[PBEsol] GeAsSe, neutral Ge vacancy (site 2 of 2) in a sheet, 24-atom cell: ionization potential = 5.2 eV
[PBE+D3(BJ)] NbWS4 (Pm), sheet, 1 layer: ionization potential = 5.8 eV
[PBE+D3(BJ)] β-germanium nitride(0001), 6.2 Å thick film: ionization potential = 6.2 eV
[r²SCAN] HfOTe(11-20) (P3m1), 7.1 Å thick film: ionization potential = 5.9 eV
[r2SCAN+rVV10] Sb2S3 (C2/m), sheet, 1 layer: ionization potential = 6.3 eV
[PBEsol] YSc2N3(010) (Immm), 6.9 Å thick film: ionization potential = 3.4 eV
[optB86b-vdW] Sn2SiGe (Imm2), (110) surface, 12.4 Å film, hydrogen-capped: ionization potential = 4.8 eV
[HSEsol] Ga2AlAs3 (I-4m2), (100) surface, 10.2 Å film: ionization potential = 5.5 eV
[PBEsol] MgCdSe2 (R-3m), (11-20) surface, 3.9 Å film: ionization potential = 5.3 eV
[PBEsol] CrCdSTe(11-20) (P3m1), 3.8 Å thick film: ionization potential = 4.3 eV
[HSE03] SnPt2S6, substitutional Br impurity at the S site (next to 1 Pt and 2 Sn) in a sheet, 1 out of 18: ionization potential = 5.8 eV
[LDA] KCaCO3F(11-20) (P-6m2), 7.7 Å thick film: ionization potential = 5.8 eV
[PBE+D3] InGaAs2(11-20) (P3m1), 8.4 Å thick film: ionization potential = 5.1 eV
[vdW-DF-cx] WZ indium phosphide(11-20), 8.4 Å thick film: ionization potential = 5.4 eV [expt.: InP (phase not stated): ionisation energy 5.69 eV (photothreshold)]
[PBE] Si3C2Ge (C2), (100) surface, 15.2 Å film: ionization potential = 4.7 eV
[HSE03] InGaAlP3 (P3m1), (11-20) surface, 7.9 Å film: ionization potential = 5.8 eV
[HSE06] YbH2 (Pnma), (100) surface, 11.3 Å film (remark: 4f levels left out): ionization potential = 6.1 eV
[LDA] silica (SiO2), (110)-cut slab, ≈11 Å thick, O → Se substitution at the outermost O sites: ionization potential = 6.6 eV
[PBEsol] high-temperature tetragonal niobium oxyphosphate(100), 9.7 Å thick film: ionization potential = 7.6 eV
[PBEsol] Be3HgS2Se2(11-20) (R3m), 5.5 Å thick film: ionization potential = 5.7 eV
[PBEsol] aluminum antimonide (AlSb), (110)-oriented surface, 10.9 Å thick film: ionization potential = 4.9 eV [expt.: ionisation energy 5.22 eV (single crystal, (110) face, 2e+17 carriers per cm³, 300 K, p-type, photoemission threshold)]
[PBE] TiGe2O6(001) (C2), 17.6 Å thick film: ionization potential = 8.1 eV
[HSE06@PBE] zinc chloride (ZnCl2) (R-3m), free-standing 2D crystal, 2 ML: ionization potential = 8.9 eV
[PBEsol+D3] InSe (R3m), sheet, 1 layer: ionization potential = 6.0 eV